rev-vdW-DF2 gives bond cleavage in adsorbed AlH3(N(CH3)3) yielding the adsorbates AlH3 and N(CH3)3 on aluminum-terminated NiAl(100) a r(Al···N) of the scissile bond in the transition structure of 3.63 angstrom, an abs(ν_imag) at the TS, rigid slab of 42 1/cm, a total net Bader charge of the adsorbed species in the TS geometry of -1.48 e and a ZPE correction to Ea,fwd of -0.12 eV.